Calculated properties

Calculations on TiSiC<sub>2</sub> [P-4m2] with DFT (PBEsol) yield a hole mass (harmonic mean over directions) of 1.201 m_e, a shear modulus (Hill average) of 56.72 GPa, a Young's modulus (Hill average) of 154.8 GPa, an elastic constant C11 of 357.9 GPa and an elastic constant C12 of 69.01 GPa.

With DFT (PBEsol), we obtain for CdAlInSe<sub>4</sub> [I-4] a hole mass (harmonic mean over directions) of 0.315 m_e, a shear modulus (Hill average) of 18.33 GPa, a Young's modulus (Hill average) of 46.43 GPa, an elastic constant C11 of 47.25 GPa, an elastic constant C12 of 26.20 GPa and an elastic constant C13 of 25.69 GPa.

Calculations on indium(I) iodide (InI) [Cmcm] with GLLB-SC yield a hole mass (harmonic mean over directions) of 0.206 m_e.

With PBEsol+D3, we obtain for beta-cadmium indium selenide [I-4] a hole mass (harmonic mean over directions) of 0.234 m_e.

Calculations on cubic cesium silver antimony chloride with PW91 yield a hole mass (harmonic mean over directions) of 0.410 m_e.

With DFT (PBEsol), we obtain for beta-silicon carbide ((110)-plane biaxial strain: +3%) a hole mass (harmonic mean over directions) of 0.493 m_e, a shear modulus (Hill average) of 175.7 GPa, a Young's modulus (Hill average) of 397.5 GPa, an energy relative to the unstrained cell of 30.52 meV/atom and a mean in-plane stress, positive in tension of 15.27 GPa. In the lab, unstrained SiC (3C, F-43m) shows a hole mass of 0.45 m_e. In the lab, unstrained SiC (β, F-43m) shows a Young's modulus of 480 GPa (single crystal, whisker). In the lab, unstrained SiC (β, cubic, F-43m) shows a shear modulus of 168.3 GPa.

Calculations on B<sub>2</sub>AsSb [R3m] (uniaxial [0001] strain of +1.5%, laterally clamped) with mBJ yield a hole mass (harmonic mean over directions) of 0.247 m_e.

Calculations on cubic BAs [F-43m] (+1.5% biaxial strain in the (001) plane) with DFT (PBE) yield a hole mass (harmonic mean over directions) of 0.222 m_e, an energy relative to the unstrained cell of 5.269 meV/atom and a mean in-plane stress, positive in tension of 4.273 GPa.